perovskite BaTiO3:Ca (5 Ca_Ba per 8 f.u.), disorder represented by one SQS, zero external stress, Pmm2 space group, a ≤ b ≤ c in pseudocubic notation by LDA (remark: not checked against measurements) => lattice constant a 3.818 Å, lattice constant b 3.829 Å, lattice constant c 3.918 Å, volume per formula unit 57.29 Å³
TiO2 with a rutile-type crystal structure, (110) film strained 50% of the way to the lattice of RhO2, space group Cmm2, the ideal rutile cell's axes a ≤ b by PBEsol (remark: not checked against measurements) => lattice constant a 4.548 Å, lattice constant b 4.548 Å, lattice constant c 3.009 Å, volume per formula unit 31.13 Å³, largest deviation of a cell angle from 90° 0.5 degrees
wurtzite AlN with Yb on 25% of the cation sites, stress-free, one quasi-random Al36Yb12N48 cell by r²SCAN+rVV10 (remark: not checked against measurements) => lattice constant a 3.267 Å, lattice constant c 5.084 Å
wurtzite GaN with 16.7% La on the cation sublattice, (0001) film, +3% epitaxial strain, one Ga40La8N48 SQS supercell by r²SCAN+rVV10 (remark: not checked against measurements) => lattice constant a 3.412 Å, lattice constant c 5.221 Å
wurtzite AlN with Mg on 8.33% of the cation sites and Ti on 8.33% of the cation sites, (0001) film at +3% biaxial strain, one quasi-random Al40Mg4Ti4N48 cell by LDA (remark: not checked against measurements) => lattice constant a 3.225 Å, lattice constant c 4.800 Å
superlattice of alternating rutile TiO2 and HfO2 layers in the (110) orientation, space group Pm, stress-free 1/3 cation-layer sequence, a ≤ b along the ideal rutile cell axes by r²SCAN+rVV10 (remark: not checked against measurements) => lattice constant a 4.778 Å, lattice constant b 4.778 Å, lattice constant c 3.172 Å, volume per formula unit 36.21 Å³, largest deviation of a cell angle from 90° 0.7 degrees
Pca2₁ Hf0.5Zr0.5O2 with 6.25% Gd on cation sites, compensated by vacancies on 1.56% of O sites, (001) film, 0% epitaxial strain, one Hf15Zr15Gd2O63 SQS supercell by r²SCAN+rVV10 (remark: not checked against measurements) => lattice constant a 5.269 Å, lattice constant b 5.058 Å, lattice constant c 5.095 Å
wurtzite AlN with La on 25% of the cation sites, with the dopants confined to every second basal plane, stress-free, Al36La12N48 cell by PBEsol (remark: not checked against measurements) => lattice constant a 3.310 Å, lattice constant c 5.370 Å